Calculated properties

crystal, symmetry, method, result
Hf3TiAs2P2, P3m1, DFT-r2SCAN, modulus of rigidity 86.6 GPa; modulus of elasticity 216 GPa; Poisson's ratio σ 0.25; ρ 9.11 g/cm^3; bulk modulus −V(∂P/∂V) 141 GPa; universal anisotropy index A^U 0.63
chromium vanadate-III, -, r2SCAN+U, d_NN(V–O) 1.65 Å; d_NN(Cr–O) 1.96 Å